DFT results

protonolysis reaction NbBr5(g) + CH3OH(g) → Nb(CH3O)Br4(g) + HBr(g) / ωB97X-D3(BJ) / Nb-Br distance (reacting bond in the first reactant): 2.45 Å / Nb-Br Mayer bond order (reacting bond in the first reactant): 1.16 / Hirshfeld charge on the Nb in the first reactant: 0.61 e / H-O distance (reacting bond in the second reactant): 0.96 Å / H-O Mayer bond order (reacting bond in the second reactant): 0.98
the reactant complex of the gas-phase insertion NbBr5 + SiCl2 → Nb(SiBrCl2)Br4, singlet / ωB97X-D3(BJ) / Nb-Br distance (bond that the reaction breaks): 2.48 Å / Nb-Br Mayer bond order (bond that the reaction breaks): 1.13 / Nb-Si distance (bond that the reaction forms): 2.66 Å / Nb-Si Mayer bond order (bond that the reaction forms): 0.69 / Si-Br distance (bond that the reaction forms): 3.29 Å / Si-Br Mayer bond order (bond that the reaction forms): 0.03
NbBr5···SiF2 reactant complex on the gas-phase insertion pathway to Nb(SiBrF2)Br4, singlet state / ωB97X-D3(BJ) / Nb-Br distance (bond that the reaction breaks): 2.61 Å / Nb-Br Mayer bond order (bond that the reaction breaks): 0.79 / Nb-Si distance (bond that the reaction forms): 3.42 Å / Nb-Si Mayer bond order (bond that the reaction forms): 0.06 / Si-Br distance (bond that the reaction forms): 2.65 Å / Si-Br Mayer bond order (bond that the reaction forms): 0.46
transition state for conversion of NbBr5 and HCOOH into Nb(HCOO)Br4 and HBr by homogeneous vapor-phase protonolysis, on the singlet potential energy surface / ωB97X-D3(BJ) / Nb-Br distance (breaking bond): 2.99 Å / Nb-Br Mayer bond order (breaking bond): 0.39 / H-O distance (breaking bond): 3.89 Å / H-O Mayer bond order (breaking bond): 0.00 / Nb-O distance (forming bond): 1.88 Å / Nb-O Mayer bond order (forming bond): 1.01
ligand-exchange intermediate for NbBr5(g) + Al(CH3)3(g) → Nb(CH3)Br4(g) + Al(CH3)2Br(g), S = 0, new bonds formed and old bonds not yet broken / ωB97X-D3(BJ) / Nb-Br distance (bond that the reaction breaks): 2.70 Å / Nb-Br Mayer bond order (bond that the reaction breaks): 0.65 / Al-C distance (bond that the reaction breaks): 2.15 Å / Al-C Mayer bond order (bond that the reaction breaks): 0.45 / Nb-C distance (bond that the reaction forms): 2.35 Å / Nb-C Mayer bond order (bond that the reaction forms): 0.77
gaseous NbBr4⁻, triplet, anion of: niobium tetrabromide / ωB97X-D3(BJ) / Nb-Br distance (center to ligand): 2.502 Å / smallest Br-Nb-Br angle: 109 degrees / largest Br-Nb-Br angle: 110 degrees
ligand-exchange intermediate for NbBr5(g) + BH3(g) → NbHBr4(g) + BH2Br(g), S = 0, new bonds formed and old bonds not yet broken / ωB97X-D3(BJ) / Nb-Br distance (bond that the reaction breaks): 2.61 Å / Nb-Br Mayer bond order (bond that the reaction breaks): 0.69 / B-H distance (bond that the reaction breaks): 1.28 Å / B-H Mayer bond order (bond that the reaction breaks): 0.56 / Nb-H distance (bond that the reaction forms): 1.94 Å / Nb-H Mayer bond order (bond that the reaction forms): 0.37
gaseous NbBr⁻, sextet, anion of: niobium monobromide / ωB97X-D3(BJ) (remark: a ground state's spin is unsure) / Nb-Br distance: 2.602 Å
the gas-phase insertion NbBr5 + SiF2 → Nb(SiBrF2)Br4 / ωB97X-D3(BJ) / Nb-Br distance (reacting bond in the first reactant): 2.45 Å / Nb-Br Mayer bond order (reacting bond in the first reactant): 1.16 / Hirshfeld charge on the Nb in the first reactant: 0.61 e
vapor-phase conversion of NbBr5 and Si2H6 into NbHBr4 and SiH3SiH2Br by exchange of ligands / ωB97X-D3(BJ) / Nb-Br distance (reacting bond in the first reactant): 2.45 Å / Nb-Br Mayer bond order (reacting bond in the first reactant): 1.16 / Hirshfeld charge on the Nb in the first reactant: 0.61 e / Si-H distance (reacting bond in the second reactant): 1.49 Å / Si-H Mayer bond order (reacting bond in the second reactant): 0.95 / Hirshfeld charge on the Si at the reaction site in the second reactant: 0.2 e
NbBr5···CH3 pre-reaction complex for gas-phase abstraction leading to NbBr4 + CH3Br, in the doublet electronic state / ωB97X-D3(BJ) / Nb-Br distance (bond that the reaction breaks): 2.45 Å / Nb-Br Mayer bond order (bond that the reaction breaks): 1.16 / C-Br distance (bond that the reaction forms): 3.30 Å / C-Br Mayer bond order (bond that the reaction forms): 0.00